With DFT-r2SCAN, we obtain for PtAl7 in Fm-3m a λep of 0.496 and an electron mean free path λ (300 K) of 8.968 nm.
With DFT-r2SCAN, we obtain for RbNaGa2Si2 in P4mm a calculated E_gap of 0.0 eV.
Calculations on Co4NiPtGa6 in I4/mmm (10 GPa) with DFT-HSE06 yield a calculated E_gap of 0.0 eV.
With DFT-r2SCAN, we obtain for GaBP2 in P3m1 an E_f of -0.2 eV per atom.
With DFT-PBEsol, we obtain for NbRu2 in P-6m2 a softest optical mode frequency at q = 0 (negative if unstable) of 31.26 1/cm.
With PBEsol+DMFT, we obtain for HfFe5 in F-43m (7.5 GPa) a largest paramagnetic-state d-shell local moment at long times of 2.411 μB and a largest equal-time local magnetic moment of any d shell of 2.699 μB.
Calculations on K2TlGaSe6 in Cm with DFT-r2SCAN (remark: doubtful) yield an effective mass of electrons of 0.48 m0.
Calculations on cubic cesium metatantalate with SCAN+rVV10 yield a volume of 14 Å3/atom.